1. wurtzite gallium(III) nitride, Ga-site Na, charge -1, spin 1/2, about Cs symmetry, nucleus: Ga with 4 N at 1.94 to 1.96 Å, 3.44 Å from the atom with the most spin, mean of 2 alike: r²SCAN on HSE06 geometries (remark: the isotropic part lacks core polarization; in a test radical the isotropic part was over 25% off the all-electron value) ⁶⁹Ga isotropic hyperfine coupling -6.19 MHz, dipolar hyperfine coupling T(⁶⁹Ga) (A∥ = A_iso + 2T) 0.41 MHz